Computed values

formula & functional & remark & highest-frequency Γ mode without LO–TO splitting [cm^-1] \\
\hline
B4 MgSe & DFT (PBEsol) & without LO-TO splitting & 289 \\